Within r2SCAN meta-GGA, Hf2SnO6 (space group P21/c) is found to have a mass density of 9.02 g cm⁻³, an energy relative to competing phases of 36 meV per atom and an atomisation energy per atom of 6.79 eV atom⁻¹.
K<sub>6</sub>Cd<sub>3</sub>V<sub>4</sub>S<sub>16</sub> (space group I-43d, cubic) was studied in r2SCAN meta-GGA, where its mass density equals 2.75 g cm⁻³, its energy relative to competing phases equals 27 meV per atom and its atomisation energy per atom equals 3.69 eV atom⁻¹.
Within r2SCAN meta-GGA, PdAu<sub>3</sub>Be<sub>4</sub> (space group Im-3m, cubic) is found to have a mass density of 12.30 g cm⁻³, an energy relative to competing phases of 30 meV per atom, an atomisation energy per atom of 3.91 eV atom⁻¹ and a D(E<sub>F</sub>) of 0.25 per eV per atom.
Within r²SCAN+U, Mg<sub>2</sub>VO<sub>3</sub> (space group Fddd, orthorhombic) is found to have a mass density of 4.28 g cm⁻³ and an energy relative to competing phases of 0 meV per atom.
PdAsP (space group Cc) was studied in r2SCAN meta-GGA, where its mass density equals 6.38 g cm⁻³, its energy relative to competing phases equals 28 meV per atom and its atomisation energy per atom equals 3.84 eV atom⁻¹.
BaCa<sub>2</sub>Bi<sub>3</sub> (space group P6<sub>3</sub>/mcm, hexagonal) was studied in rev-vdW-DF2, where its mass density equals 6.21 g cm⁻³, its energy relative to competing phases equals 69 meV per atom and its D(E<sub>F</sub>) equals 0.12 per eV per atom.
CoCuBe<sub>4</sub> (space group F-43m, cubic) was studied in DFT (PBEsol), where its mass density equals 5.23 g cm⁻³, its energy relative to competing phases equals 74 meV per atom and its D(E<sub>F</sub>) equals 0.70 per eV per atom.
Within r2SCAN meta-GGA, Gd<sub>2</sub>AsO<sub>2</sub> (space group Cmce, orthorhombic) is found to have a mass density of 7.13 g cm⁻³, an energy relative to competing phases of 46 meV per atom and an atomisation energy per atom of 6.23 eV atom⁻¹.
Within r2SCAN meta-GGA, Al<sub>2</sub>O<sub>3</sub> (space group Cm, monoclinic) is found to have a mass density of 3.26 g cm⁻³ and an atomisation energy per atom of 6.40 eV atom⁻¹. Experimentally, Al2O3 (hexagonal, R-3c) has a density of 3970 kg/m³. Experimentally, Al2O3 (phase not stated) has a cohesive energy of 6.428 eV per atom.
Within r2SCAN meta-GGA, Ta<sub>6</sub>InSn (space group Pm-3, cubic) is found to have a mass density of 14.73 g cm⁻³, an energy relative to competing phases of 71 meV per atom, an atomisation energy per atom of 6.68 eV atom⁻¹ and a D(E<sub>F</sub>) of 1.54 per eV per atom.
Within r2SCAN meta-GGA, YGeSiH<sub>4</sub>BrF<sub>2</sub> (space group P2/m, monoclinic) is found to have a mass density of 2.85 g cm⁻³, an energy relative to competing phases of 69 meV per atom and an atomisation energy per atom of 3.93 eV atom⁻¹.
Within r²SCAN+rVV10, ordered TaNb<sub>2</sub>Ga<sub>0.5</sub>Al<sub>1.5</sub> (space group P2<sub>1</sub>, monoclinic) is found to have a mass density of 8.82 g cm⁻³, an energy relative to competing phases of 60 meV per atom, an atomisation energy per atom of 6.09 eV atom⁻¹ and a D(E<sub>F</sub>) of 0.50 per eV per atom.